First-principles data

Crystal & Space group & System & Functional & Energy relative to the unstrained cell [meV/atom] & Mean in-plane stress, positive in tension [GPa] \\
\hline
rhombohedral ZrTiSnS6 & #146 & +2% biaxial strain in the (0001) plane & PET-MAD-S 1.6+D3(BJ) (machine-learned potential) & 8.191 & 3.005 \\